DFT (PBEsol) predicts that cubic spinel In₂ZnO₄ has a calculated direct band gap of 1.251 eV.

GFN1-xTB (tight binding) gives trigonal ordered Sn₀.₀₆₂₅Ge₀.₉₃₇₅ [#156] an atomic volume of 25 A^3/atom.